Simulation summary

Calculations on Ge2Ti2Te5 in #164 (+2% uniaxial deformation along [11-20], cell otherwise fixed) with rev-vdW-DF2 yield an avg. NN distance rNN of 2.823 Å, a shortest Ge–X distance (X in the first shell) of 2.917 Å and a distance from germanium to the furthest atom in its first coordination sphere of 2.929 Å. Calculations on wurtzite MgTe (at p = 6 GPa) with r²SCAN yield a lowest q = 0 optical phonon frequency ν_opt (minus sign if imaginary) of 26.31 cm^-1 and a direction-averaged optical dielectric constant of 5.067. With PET-MAD-S 1.6 (machine-learned potential), we obtain for GaIn4P3Sb2 in #160 (remark: without LO-TO splitting) a highest optical phonon frequency at Γ of 323 cm^-1. With rev-vdW-DF2, we obtain for SnPbO2 in Cmc21 (+4.5% biaxial strain in the (001) plane, other dimensions held) an electron effective mass of 0.32 m₀.